Calculated properties

compound, symmetry, functional, result
Ba(O2)2, C2, r2SCAN, stiffness coefficient c44 14.9 GPa; stiffness coefficient c55 23.6 GPa; stiffness coefficient c66 20.5 GPa; stiffness coefficient c15 17.3 GPa; stiffness coefficient c25 -5.9 GPa; stiffness coefficient c35 5.5 GPa
Hf2RhAl3, "R-3m, rhombohedral", r2SCAN, stiffness coefficient c11 273 GPa; stiffness coefficient c12 79.7 GPa; stiffness coefficient c13 92.1 GPa; stiffness coefficient c33 301 GPa; stiffness coefficient c44 103 GPa; stiffness coefficient c14 3.5 GPa